Simulation summary

AM05 run on ScNi2Pt2Au [Imm2], +2.4% biaxial strain in the (001) plane finished: electronic density of states near the Fermi level (within about 0.2 eV) = 0.891 states/eV per atom
LDA run on MnP-type molybdenum monoarsenide, +2% biaxial (001) strain at constant perpendicular cell length finished: electronic density of states near the Fermi level (within about 0.2 eV) = 0.652 states/eV per atom
TM run on Au7Ni2 intermetallic [P-31m] (remark: doubtful: the average over energy may be far from the value at the Fermi level itself, and can even change the other way) finished: electronic density of states near the Fermi level (within about 0.2 eV) = 0.618 states/eV per atom
OFR2 run on Si5C2Sn3 [Cm], at 5 GPa finished: electronic density of states near the Fermi level (within about 0.2 eV) = 0.185 states/eV per atom